{"compound": "Sr4PBiO", "space_group": "I4mm", "method": "PBEsol", "bulk modulus [GPa]": 44}
{"compound": "copper tin chloride (Cu2SnCl6)", "space_group": "R-3", "method": "LDA", "remark": "without LO-TO splitting", "highest zone-center phonon [cm⁻¹]": 299}
{"compound": "Pb6SSe5", "space_group": "C2/m", "method": "PET-OMAD-S (machine-learned potential)", "remark": "without LO-TO splitting", "highest zone-center phonon [cm⁻¹]": 160}
{"compound": "BaCaSn3O8", "space_group": "Cm", "method": "PBEsol", "volume [Å³ per atom]": 15}
{"compound": "strontium monoxide (SrO)", "space_group": "P63/mmc", "method": "r2SCAN", "static dielectric constant": 14, "experiment": "SrO (Fm-3m): static permittivity = 13.3 (273 K, at 2 MHz)"}
{"compound": "W3Ge4Si2", "space_group": "C222", "method": "r2SCAN", "density [g/cm³]": 11.45, "mean distance to the nearest neighbour [Å]": 2.594, "lattice constant a [Å]": 4.719, "lattice constant b [Å]": 8.215, "lattice constant c [Å]": 6.723, "mean distance from the W site to its 10 nearest neighbours [Å]": 2.690}
{"compound": "NdInOSe2", "space_group": "P4/nmm", "method": "PBEsol+SOC", "magnetic moment [μB per atom]": 0.6}
{"compound": "HfVSi2O7", "space_group": "C2", "system": "at 1.5 GPa", "method": "HSE06", "calculated band gap [eV]": 3.4}
{"compound": "aluminum gallium arsenide (Al3Ga2As5)", "space_group": "R3m", "method": "Hartree-Fock", "calculated band gap [eV]": 7.4}
{"compound": "Na3Ba3AsSb2", "space_group": "P-62m", "method": "MS1", "formation energy [eV per atom]": -0.9}
{"compound": "Sn2TiSiO6", "space_group": "R3", "method": "r2SCAN+rVV10", "hole mass (harmonic mean over directions) [m_e]": 0.434}
{"compound": "zirconium aluminum carbide (ZrAlC2)", "space_group": "P4/mmm", "method": "r2SCAN", "density of states within about 0.2 eV of the Fermi level [states/eV per atom]": 0.591, "mean Fermi velocity [10⁵ m/s]": 4.705}